Calculated properties

Within r2SCAN, intrinsic part, bands filled at 300 K, Zr$_4$Se (P2/c, No. 13) is found to have a spin Hall conductivity in r2SCAN with the spin along its own flow of 40 ħ/e S/cm and a spin Hall conductivity in r2SCAN of -56 ħ/e S/cm.
HgPb$_2$Sb$_2$ (I4/mmm, No. 139) was studied in r2SCAN, intrinsic part, bands filled at 300 K, where its spin Hall conductivity in r2SCAN with the spin along its own flow equals 200 ħ/e S/cm and its spin Hall conductivity in r2SCAN equals 320 ħ/e S/cm.
Sr2Nb5O9 (P4/mmm) was studied in r2SCAN, intrinsic part, bands filled at 300 K, where its spin Hall conductivity in r2SCAN with the spin along its own flow equals 12 ħ/e S/cm and its spin Hall conductivity in r2SCAN equals -10 ħ/e S/cm.
Within r2SCAN, intrinsic part, bands filled at 300 K, Lu$_3$Ru$_2$Ge$_3$ (Cmcm, No. 63) is found to have a spin Hall conductivity in r2SCAN with the spin along its own flow of 66 ħ/e S/cm and a spin Hall conductivity in r2SCAN of 7 ħ/e S/cm.
Within r2SCAN, intrinsic part, bands filled at 300 K, YPdPb (P-62m, No. 189) is found to have a spin Hall conductivity in r2SCAN with the spin along its own flow of 82 ħ/e S/cm and a spin Hall conductivity in r2SCAN of -4 ħ/e S/cm.
V$_3$GaC$_2$ (P6$_3$/mmc, No. 194) was studied in r2SCAN, intrinsic part, bands filled at 300 K, where its spin Hall conductivity in r2SCAN with the spin along its own flow equals 52 ħ/e S/cm and its spin Hall conductivity in r2SCAN equals -168 ħ/e S/cm.
Pa2Co2Al (P4/mbm) was studied in r2SCAN, intrinsic part, bands filled at 300 K, where its spin Hall conductivity in r2SCAN with the spin along its own flow equals 65 ħ/e S/cm and its spin Hall conductivity in r2SCAN equals 398 ħ/e S/cm.
MoRu$_3$ (P-6m2, No. 187) was studied in r2SCAN, intrinsic part, bands filled at 300 K, where its spin Hall conductivity in r2SCAN with the spin along its own flow equals 3 ħ/e S/cm and its spin Hall conductivity in r2SCAN equals -158 ħ/e S/cm.
Hf$_2$MoGe$_2$ (P4/mbm, No. 127) was studied in r2SCAN, intrinsic part, bands filled at 300 K, where its spin Hall conductivity in r2SCAN with the spin along its own flow equals 81 ħ/e S/cm and its spin Hall conductivity in r2SCAN equals -697 ħ/e S/cm.
Within r2SCAN, intrinsic part, bands filled at 300 K, TaSe4 (P4/mcc) is found to have a spin Hall conductivity in r2SCAN with the spin along its own flow of 57 ħ/e S/cm and a spin Hall conductivity in r2SCAN of 29 ħ/e S/cm.
Within r2SCAN, intrinsic part, bands filled at 300 K, Ca$_2$PdPt$_2$ (Immm, No. 71) is found to have a spin Hall conductivity in r2SCAN with the spin along its own flow of 1003 ħ/e S/cm and a spin Hall conductivity in r2SCAN of 789 ħ/e S/cm.
LiThAu (P4/nmm, No. 129) was studied in r2SCAN, intrinsic part, bands filled at 300 K, where its spin Hall conductivity in r2SCAN with the spin along its own flow equals 119 ħ/e S/cm and its spin Hall conductivity in r2SCAN equals 321 ħ/e S/cm.
La$_5$SbTe$_4$ (I4/mmm, No. 139) was studied in r2SCAN, intrinsic part, bands filled at 300 K, where its spin Hall conductivity in r2SCAN with the spin along its own flow equals 35 ħ/e S/cm and its spin Hall conductivity in r2SCAN equals -77 ħ/e S/cm.
TiTaC$_2$ (R-3m, No. 166) was studied in r2SCAN, intrinsic part, bands filled at 300 K, where its spin Hall conductivity in r2SCAN with the spin along its own flow equals 45 ħ/e S/cm and its spin Hall conductivity in r2SCAN equals -285 ħ/e S/cm.
Mo$_3$Os$_2$C (P4$_1$32, No. 213) was studied in r2SCAN, intrinsic part, bands filled at 300 K, where its spin Hall conductivity in r2SCAN with the spin along its own flow equals 0 ħ/e S/cm and its spin Hall conductivity in r2SCAN equals 109 ħ/e S/cm.
Within r2SCAN, intrinsic part, bands filled at 300 K, ZrTe$_5$ (zirconium pentatelluride) (Cmcm, No. 63) is found to have a spin Hall conductivity in r2SCAN with the spin along its own flow of 208 ħ/e S/cm and a spin Hall conductivity in r2SCAN of 125 ħ/e S/cm.
Within r2SCAN, intrinsic part, bands filled at 300 K, LiMgAg$_4$ (C2/m, No. 12) (remark: two meshes differ by 29) is found to have a spin Hall conductivity in r2SCAN with the spin along its own flow of 32 ħ/e S/cm.
Pd$_5$Se$_4$ (P2$_1$/c, No. 14) was studied in r2SCAN, intrinsic part, bands filled at 300 K, where its spin Hall conductivity in r2SCAN with the spin along its own flow equals 146 ħ/e S/cm and its spin Hall conductivity in r2SCAN equals 152 ħ/e S/cm.
WNiB$_2$ (Pnma, No. 62) was studied in r2SCAN, intrinsic part, bands filled at 300 K, where its spin Hall conductivity in r2SCAN with the spin along its own flow equals 59 ħ/e S/cm and its spin Hall conductivity in r2SCAN equals -691 ħ/e S/cm.
YPoSe (Cmcm) was studied in r2SCAN, intrinsic part, bands filled at 300 K, where its spin Hall conductivity in r2SCAN with the spin along its own flow equals 38 ħ/e S/cm and its spin Hall conductivity in r2SCAN equals 38 ħ/e S/cm.
Within r2SCAN, intrinsic part, bands filled at 300 K, ε-NbN (P63/mmc) is found to have a spin Hall conductivity in r2SCAN with the spin along its own flow of 334 ħ/e S/cm and a spin Hall conductivity in r2SCAN of -688 ħ/e S/cm.
BaBi2 (P21/m) was studied in r2SCAN, intrinsic part, bands filled at 300 K, where its spin Hall conductivity in r2SCAN with the spin along its own flow equals 154 ħ/e S/cm and its spin Hall conductivity in r2SCAN equals 178 ħ/e S/cm.
Within r2SCAN, intrinsic part, bands filled at 300 K, InSn$_4$Te$_5$ (R-3m, No. 166) is found to have a spin Hall conductivity in r2SCAN with the spin along its own flow of 6 ħ/e S/cm and a spin Hall conductivity in r2SCAN of 47 ħ/e S/cm.
Within r2SCAN, intrinsic part, bands filled at 300 K, Hf$_5$Sb$_3$N (P6$_3$/mcm, No. 193) (remark: two meshes differ by 13) is found to have a spin Hall conductivity in r2SCAN with the spin along its own flow of 16 ħ/e S/cm.
Within r2SCAN, intrinsic part, bands filled at 300 K, TaZnAl (Amm2, No. 38) (remark: two meshes differ by 23) is found to have a spin Hall conductivity in r2SCAN with the spin along its own flow of 38 ħ/e S/cm.
Th3IrTe2 (P4/mmm) was studied in r2SCAN, intrinsic part, bands filled at 300 K (remark: without its moments), where its spin Hall conductivity in r2SCAN with the spin along its own flow equals 226 ħ/e S/cm and its spin Hall conductivity in r2SCAN equals -211 ħ/e S/cm.
Within r2SCAN, intrinsic part, bands filled at 300 K, Hf5Al3N (P63/mcm) (remark: two meshes differ by 20) is found to have a spin Hall conductivity in r2SCAN with the spin along its own flow of 2 ħ/e S/cm.
LaRuGe$_3$ (I4mm, No. 107) was studied in r2SCAN, intrinsic part, bands filled at 300 K, where its spin Hall conductivity in r2SCAN with the spin along its own flow equals 129 ħ/e S/cm and its spin Hall conductivity in r2SCAN equals 81 ħ/e S/cm.
Within r2SCAN, intrinsic part, bands filled at 300 K, Hf$_4$Se (P2/c, No. 13) is found to have a spin Hall conductivity in r2SCAN with the spin along its own flow of 101 ħ/e S/cm and a spin Hall conductivity in r2SCAN of -117 ħ/e S/cm.
CrB-type niobium monoboride was studied in r2SCAN, intrinsic part, bands filled at 300 K, where its spin Hall conductivity in r2SCAN with the spin along its own flow equals 33 ħ/e S/cm and its spin Hall conductivity in r2SCAN equals -397 ħ/e S/cm.
SrPd$_3$O$_4$ (Pm-3n, No. 223) was studied in r2SCAN, intrinsic part, bands filled at 300 K, where its spin Hall conductivity in r2SCAN with the spin along its own flow equals 0 ħ/e S/cm and its spin Hall conductivity in r2SCAN equals 215 ħ/e S/cm.
Th$_3$OsPt$_2$ (Pnma, No. 62) was studied in r2SCAN, intrinsic part, bands filled at 300 K, where its spin Hall conductivity in r2SCAN with the spin along its own flow equals 170 ħ/e S/cm and its spin Hall conductivity in r2SCAN equals 507 ħ/e S/cm.